Simulation summary

| crystal | symmetry | case | functional | remark | result |
|---|---|---|---|---|---|
| Cu2InAlSe4 | P-3m1 | +1.5% uniaxial strain along [11-20] | PET-MAD-S 1.6 (machine-learned potential) | - | energy relative to the unstrained cell 0.967 meV/atom; uniaxial stress, positive in tension 0.847 GPa |
| ZrSnS4 | - | sheet, -0.5% biaxial strain in its plane | LDA | - | energy relative to the unstrained cell 0.533 meV/atom; mean in-plane stress, positive in tension -0.457 N/m |
| aktashite (Cu6Hg3As4S12) | - | -1.5% [0001] uniaxial strain | MACE-MPA-0+D3(BJ) (machine-learned potential) | - | energy relative to the unstrained cell 0.989 meV/atom; uniaxial stress, positive in tension -1.036 GPa |
| pyrochlore Cd2Ta2O7 | - | biaxial ε∥ = +3%, (001) plane | PBEsol | doubtful | energy relative to the unstrained cell 19.29 meV/atom |
| cubic SrTiO3 | - | biaxial ε∥ = +1.6%, (001) plane | PBE+U | - | energy relative to the unstrained cell 6.433 meV/atom; mean in-plane stress, positive in tension 5.054 GPa |
| tetragonal Sc2InGaN4 | I4/mmm | biaxial ε∥ = +1.5%, (001) plane | MACE-MPA-0 (machine-learned potential) | - | energy relative to the unstrained cell 5.126 meV/atom; mean in-plane stress, positive in tension 4.592 GPa |
| tetragonal MnCoPd3Ni3 | P4mm | +1% [001] uniaxial strain | PET-OMat-S (machine-learned potential) | - | energy relative to the unstrained cell 0.445 meV/atom; uniaxial stress, positive in tension 1.130 GPa |
| monoclinic GeSi13 | Cm | biaxial ε∥ = -1.5%, (001) plane | PBEsol | - | energy relative to the unstrained cell 5.441 meV/atom; mean in-plane stress, positive in tension -2.899 GPa |